At the r2SCAN meta-GGA level, NbNBr (Pmn21) (+1.5% [100] uniaxial strain, lateral dimensions fixed) shows a density of states N(E) averaged over approximately EF ± 0.2 eV of 0.423 states/eV per atom.
According to DFT (PBEsol), ZrNbN2 (P4/mmm) (-4.5% biaxial strain in the (001) plane) has a density of states N(E) averaged over approximately EF ± 0.2 eV of 0.355 states/eV per atom, a ⟨vF⟩ of 9.510 10⁵ m/s, an energy relative to the unstrained structure of 123.6 meV per atom and a mean in-plane stress σ∥ (positive = tensile) of -44.30 GPa.